{"formula": "10^19 cm⁻³ Be-doped GaAs from growth at 875 °C and anion share 0.45", "xc": "HSE (33% exact exchange) defect energies in mass action", "base-10 logarithm of the hole concentration per cm³": 19.00, "compensating charge density (log10 of the value in cm⁻³)": 13.67, "thermodynamic supersaturation [eV]": -0.465}
{"formula": "Pd2 Pt1 Sn3", "sg": "P6₃/mmc", "xc": "r²SCAN", "total magnetic moment per atom [μ_B/atom]": 0.0}
{"formula": "Be2 S3 Sr1", "sg": "Cmcm", "xc": "r²SCAN+rVV10", "mean atomic volume [Å^3/atom]": 19}
{"formula": "rutile (titania)", "xc": "HSE06", "theoretical Eg (direct) [eV]": 3.44, "volumetric mass density [g/cm³]": 4.29, "formation energy with respect to competing phases [meV per atom]": 31, "measured": "smallest direct gap = 3.2 eV (rutile), density = 4260 kg/m³ (rutile, 298 K)"}
{"formula": "Sr2ZnGe2OSe4S2", "sg": "P-421m", "xc": "r²SCAN", "heat of formation [eV/atom]": -1.3}
{"formula": "γ-CuI", "sg": "F-43m", "xc": "r²SCAN+rVV10", "volumetric mass density [g/cm³]": 5.91, "cohesive energy of the solid [eV/atom]": 2.96, "measured": "density = 5.62 g/cm³ (288 to 298 K), cohesive energy = 2.66 eV per atom (heats of formation)"}
{"formula": "GaAs, doped with 10^17.65 cm⁻³ Zn, grown at 800 °C with anion share 1", "xc": "HSE (33% exact exchange) defect energies in mass action", "remark": "in holes, at the solubility limit", "base-10 logarithm of the doping limit per cm³": 19.31}
{"formula": "Na5GdO4", "sg": "Pmmn", "xc": "r²SCAN", "mean atomic volume [Å^3/atom]": 16}
{"formula": "Cs3 Gd1 O3", "sg": "C2/m", "xc": "r²SCAN", "mean atomic volume [Å^3/atom]": 27}
{"formula": "CrTiO5", "sg": "P4/n", "xc": "r²SCAN+rVV10", "heat of formation [eV/atom]": -2.4}
{"formula": "Co2 Ge2 La1", "sg": "I4/mmm", "xc": "PBE", "maximum magnetic moment on an individual atom [μB]": 0.45, "volume magnetization μ0M [T]": 0.00, "unsigned degree of spin polarisation at EF [%]": 0.0, "min(E_non-FM) − EFM [meV per magnetic atom]": -1}
{"formula": "Ir6Sn5SiB", "sg": "P-62m", "xc": "r²SCAN", "mean atomic volume [Å^3/atom]": 17}
{"formula": "Cl3 In1 La3", "sg": "Pm-3m", "xc": "r²SCAN+rVV10", "heat of formation [eV/atom]": -1.8}
{"formula": "Mo5 N6", "sg": "P6₃/mcm", "xc": "r²SCAN", "heat of formation [eV/atom]": -0.5}
{"formula": "akimotoite (magnesium metasilicate)", "case": "helium in an interstitial position", "xc": "r²SCAN", "single-atom helium binding energy in the host [eV]": -1.78, "ΔV_rel(He_i) [Å3]": 2.8, "change in total magnetic moment of the cell on adding one He atom [μB]": 0.00}
{"formula": "Ni4 Pb1 Sn1", "sg": "I4/mmm", "xc": "r²SCAN", "heat of formation [eV/atom]": 0.0}